First-principles data

r2SCAN ΔSCF run on amorphous InGaZnO4 of low density (5.53 g/cm³), O atom (of those within 4 Å) whose 1s level changes most at an O vacancy (charge +2) (remark: not checked against measurements; a learned potential made the glass; some sites include a lasting rearrangement of the glass) finished: O 1s ΔBE spread (1σ over 33 sites) = 0.57 eV
r2SCAN+rVV10 run on amorphous phase of HfSiO4, reaction Si-O + NH3 → Si-NH2 + H-O of one molecule with one Si-O bond, one scissile bond of 1.6 Å selected for a low-lying transition state, with 4 O around the target Si and 2 Si around the leaving O, whose other bond is at 130° to it (remark: a learned potential made the glass; other bonds change too) finished: change in zero-point energy on forming the prereaction complex from the gas-phase molecule and the empty glass = 0.14 eV
r2SCAN ΔSCF on r2SCAN+rVV10 geometries run on bare Ru(0001), surface Ru atom (bonded to H and 9 Ru, and to C of the adsorbate; level with the adsorbate-free surface's top heavy atom) beside intact adsorbed CpH, coverage 0.99 per nm² (remark: its lab check passed, but had no case like this) finished: Ru 3d5/2 binding energy (referenced to the Fermi level, calibrated to one measured line) = 279.71 eV, Ru 3d5/2 CLS relative to the substrate component = -0.29 eV, Ru 3d5/2 BE shift from the substrate line (initial-state part only) = -0.24 eV, final-state relaxation term in BE(Ru 3d5/2) − BE(substrate Ru 3d5/2) = -0.05 eV
DFT-r2SCAN run on amorphous In-Ga mixed oxide with a molar In-to-Ga ratio of 1:2, Ga atom (bonded to 4 O; 2.70 Å from the defect) at interstitial H (charge +1; as a hydroxyl; nearest metals Ga at 2.5 Å, Ga at 2.7 Å, Ga at 2.7 Å, In at 2.7 Å and Ga at 3.3 Å) (remark: not checked against measurements; a learned potential made the glass; without the cell's charged background, about 0.2 eV higher per unit of positive charge; with the core hole its sign may differ) finished: initial-state chemical shift of the Ga 1s binding energy from its mean in the defect-free film = 0.11 eV, initial-state gallium 1s core-electron binding energy minus that of the same atom without the defect = 0.05 eV
HISS run on HfZrO4 (space group Pc), interstitial N, net spin 0 μB at charge -1 and 1 μB at charge -2 (remark: one charge is never the lowest (negative U); this method missed its lab check) finished: (-1/-2) thermodynamic transition level above the valence band edge = 4.89 eV, (-1/-2) thermodynamic transition level below the conduction band edge = 1.60 eV
RPBE//rev-vdW-DF2 run on reaction Ni(iPr-dad)2(g) + 1/2 [AlCl3]2(g) + 3/2 H2(g) → NiAl(s) + 2 iPr-dad(g) + 3 HCl(g), iPr-dad: 1,4-diisopropyl-1,4-diazabutadiene (remark: this method missed its lab check, putting depositions too far uphill) finished: electronic energy of reaction = 1.77 eV, free energy of reaction, ΔGr, at 200 °C and a partial pressure of 1 bar for each gas = -0.11 eV, free energy of reaction, ΔGr, at 300 °C and a partial pressure of 1 bar for each gas = -0.48 eV, free energy of reaction, ΔGr, at 400 °C and a partial pressure of 1 bar for each gas = -0.85 eV
DFT-r2SCAN run on wurtzite ZnO (space group P63mc, #186), interstitial Li atom neighboring N incorporated on the O sublattice, charge 0, Cs symmetry, atom: the defect's N, with 4 Zn and 1 Li as neighbours finished: on-site force constant along the stiffest axis (all other atoms fixed) = 18.5 eV/Å², second-largest eigenvalue of the single-atom Hessian (all other atoms frozen) = 17.8 eV/Å², lowest eigenvalue of the single-atom Hessian (all other atoms frozen) = 16.6 eV/Å²
PBEsol on r2SCAN geometries run on NbSi2 (space group P6222, #180), antimony impurity atoms dissolved, Δμi ≤ 0 and vacancy E_f ≥ 0 as the only bounds on the rich limits, no limits from other compounds (remark: not checked against measurements) finished: activation energy for interstitial diffusion at equilibrium under Nb-rich conditions, referenced to the most stable site = 6.30 eV, activation energy for interstitial diffusion at equilibrium under Si-rich conditions, referenced to the most stable site = 5.31 eV
HSE06 on r2SCAN geometries run on a-In–Ga–Zn–O with cation ratio In:Ga:Zn = 2:3:1, In atom (bonded to 6 O; 3.06 Å from the defect) at interstitial H (charge +1; as a hydroxyl; nearest metals Ga at 2.5 Å, Zn at 2.6 Å, Zn at 2.8 Å, In at 2.9 Å and In at 2.9 Å) (remark: such values missed their lab check, which had only other elements; a learned potential made the glass) finished: ¹¹⁵In quadrupole coupling C_Q (eQV_zz/h) = 270 MHz
DFT-r2SCAN run on CuAl2 (space group I4/mcm, #140), interstitial O paired with Cl sitting off-centre in the Al vacancy, θ-phase structure, supercell of 96 sites, pair separation 5.88 Å, no shared host neighbors, Cl with 3 Al neighbors, O with 4 Al neighbors (remark: not checked against measurements; the lone Cl has another site of nearly the same energy; may include binding to the vacancy beside Cl; may not be converged with the k-mesh) finished: Eb (positive if bound) = 0.046 eV
DFT-PBEsol run on hydroxylated monoclinic HfO2(-111), with 2.3 terminal OH and 2.3 bridging OH per nm², band of the O-H stretch of hydrogen-bonded OH bonded to two Hf (the lower in wavenumber of 2 such; one mode per cell) at the reacting site after the step O-H* + Si(nPr)Cl3 → O-Si(nPr)Cl2* + HCl, 1.3 nm² cell (remark: the product may have lower forms) finished: average length of the bonds undergoing the stretching vibration = 1.022 angstrom
DFT-PBEsol run on diamond-cubic Ge (space group Fd-3m), B on Ge's site next to N on Ge's site, at the measured lattice, charge 0, C3v symmetry, local vibrational mode: the 3rd highest of 3 finished: harmonic frequency calculated in the 64-atom host supercell with one k-point = 318 1/cm